DFT (PBE) run on ordered TlCl0.5Br0.5 in #166 (remark: doubtful) finished: electron effective mass = 0.31 electron masses
DFT (LDA) run on WSO6 in #148 finished: electron effective mass = 1.03 electron masses
DFT (r2SCAN) run on ScIn4AlN6 in #6 finished: electron effective mass = 0.15 electron masses
DFT (LDA) run on Sb2Te3 in R-3m, sheet, 2 layers finished: electron effective mass = 0.08 electron masses